Simulation summary

[r2SCAN+rVV10] Ag2InGaSe4 (I-4), (110) surface, ending in Se over AgIn and, on the other side, ending in AgGaSe2 over Se: averaged surface energy E_surf = 0.46 J/m², mean tensile surface stress τ (in-plane average) = 0.7 N/m
[r2SCAN meta-GGA] orthorhombic Ru7IrO16(011) surface (Immm), outermost layer a half layer of Ru, subsurface O and IrO2 and, on the other side, outermost layer a half layer of Ru, subsurface O, RuO2, O, Ru, O, RuO2, O, Ru, O and RuO2: averaged surface energy E_surf = 1.95 J/m², mean tensile surface stress τ (in-plane average) = -0.4 N/m
[r2SCAN meta-GGA] cubic perovskite BaNbO3 (Pm-3m), (111) surface, ending in Nb over BaO3 and, on the other side, ending in BaO3 over Nb: averaged surface energy E_surf = 1.73 J/m², mean tensile surface stress τ (in-plane average) = -1.6 N/m
[r2SCAN meta-GGA] monoclinic W17O47(001) surface (P2/m), outermost layer W, subsurface O and O and, on the other side, outermost layer O, subsurface O and WO: averaged surface energy E_surf = 0.99 J/m², mean tensile surface stress τ (in-plane average) = 0.9 N/m